Computed values

Task: estimate the HSE result for self-trapped holes (a peroxide at charge +2) in amorphous In-Ga oxide (In:Ga = 1:5) (on atoms within a few Å of an O site at the top of the valence band, originally bonded to Ga at 1.81 Å, Ga at 1.98 Å, In at 2.07 Å) (remark: a learned potential made the glass; not checked against measurements, and a related check on crystals missed; a single hole may be bound too weakly; one site in one model).
Answer: effective correlation energy U -0.30 eV

Task: estimate the PBEsol (partly with r2SCAN force constants) + T-matrix and Boltzmann transport result for Co on B's site in zinc-blende BP (F-43m) (charge +1, 1 unpaired electron, no free-carrier scattering, 1e20 defects/cm³, 300 K, relaxation-time approximation) (remark: the same calculation in r2SCAN missed its lab check on dopants that give free carriers; leaves out scattering by the defect's spin or reorientation; rough, as its spin state depends on the k-points).
Answer: phonon frequency (below which 50% of the heat is carried) 6.8 THz and phonon mean free path (below which 50% of the heat is carried) 52 nm

Q: What does LAK + Landauer transport give for the fcc Cu(111) / 3 atomic planes of Ta-terminated rock-salt TaN(111) / hcp Ru(0001) junction (stack listed bottom to top, 13:9:12 surface unit cells, maximum strain 1.4%, twist between close-packed rows of successive crystals 14° then 30°) (remark: the same calculation in r2SCAN missed its lab check on sharp joins of pure metals; an idealized interface)?
A: The specific resistance is 1.21 fΩ m², the mean electron reflection probability (incident from the lower Cu) is 53.7 %, the mean electron reflection probability (incident from the upper Ru) is 70.4 % and the Landauer conductance per area is 0.5145 ×10¹⁵ S/m².

Q: What does r²SCAN give for interstitial H in amorphous InGaZnO4 (charge -1, as a hydroxyl whose O is bonded to Ga at 1.88 Å, Zn at 2.27 Å, with the next O 1.78 Å from H) (remark: a learned potential made the glass; this method's wavenumbers just missed their lab check)?
A: The harmonic O-H stretch wavenumber is 3375 cm-1, the O-H bond length is 0.983 Å and the Bader charge of H is 0.60 e.

Task: estimate the RPBE on rescaled PBEsol geometries result for the (201) surface plane of AlRu (Pm-3m, No. 221) (unreconstructed, vicinal to Al-ended (100), second lowest-energy edge termination in PBEsol at midway chemical potentials, whose least coordinated atom is Al with 8 neighbours, with 0.5 fewer Al atoms per period than the crystal and its terraces would have) (remark: not checked against measurements).
Answer: surface energy (chemical potentials midway between the pure elements' limits) 1.79 J/m²

Q: What does RPBE//r2SCAN+rVV10 give for the etch reaction GaF3(s) + 2 CH3OH(g) → GaF(OCH3)2(g) + 2 HF(g) of crystalline GaF3 (R-3c) (remark: only r2SCAN+rVV10 has a lab check's verdict)?
A: The overall reaction energy per atom removed is 1.71 eV.

Task: estimate the r2SCAN on HSE06 geometries result for Mn on In's site in bixbyite In2O3 (Ia-3) (charge 0, spin 2, on the In site with 6 O at a mean 2.19 Å, about C2 symmetry, nucleus: In with 6 O at 2.10 to 2.23 Å, 3.87 Å from the atom with the most spin, mean of 2 alike) (remark: the sign means little, as η is near 1).
Answer: quadrupole coupling eQVzz/h of ¹¹⁵In 128 MHz

Q: What does ωB97M(2)//PBE0-D3(BJ) give for the gas-phase reaction Cd(OH) → Cd + OH (remark: not checked against measurements)?
A: The bond dissociation enthalpy at 298 K is 141.6 kJ/mol.

Q: What does optB88-vdW//r2SCAN+rVV10 give for (cyclopentadienyl)tris(dimethylamido)hafnium adsorbed on a full inhibitor layer of butylphosphonic acid (bound by BuPO3H2 → PC4H10O3* + ½ H2; 5.4 per nm²), less one molecule per cell, on Cu(111) (clean surface) (supercell area of 1.48 nm²) (remark: not checked against measurements; the reference layer relaxed to a lower form)?
A: The molecular adsorption energy (negative if bound) is -0.75 eV.

Q: What does ωB97M-V/SMD//B3LYP-D4 give for the second transition state in the aqueous cleavage of the Si-N bond of Si(NHSiH3)2F-NHSiH3 (a cluster model of silicon nitride) by water (helped by NH4⁺) (3 further explicit waters, etchant at 1 mol/L, associative path; at this point: H transfer)?
A: The Si-N Wiberg bond order (bond to the leaving group) is 0.58, the intrinsic atomic orbital charge on the central Si is 1.79 e and the intrinsic atomic orbital charge on the leaving N is -1.03 e.

Q: What does PBEsol on r2SCAN+rVV10 geometries give for Hf replacing Al at the 180° (21-30) DW in wurtzite-phase AlN (wall: IDB*, kink spacing: 2½ cells, step: motion of these kinks, biaxial strain normal to polar axis: -2%, defect charge: +1, wall area per defect: 81 Å²) (remark: not checked against measurements; uncorrected for its images' field, which can attract the wall)?
A: The binding energy to the wall (positive if they attract) is 0.025 eV and the size of its energy difference between the two domains is 0.000 eV.

Q: What does DD-PBE0 on r2SCAN geometries give for an extra Li atom in hydrogenated amorphous silicon carbonitride (SiCN:H) with 21% H (charge +1, Fermi level at mid-gap, mean over cells' lowest sites) (remark: not checked against measurements; the glass is a bond-switching model; the guest binds to a flaw of the glass in some cells; the glass settled further in some cells)?
A: The solution energy (against a free Li atom) is -2.82 eV.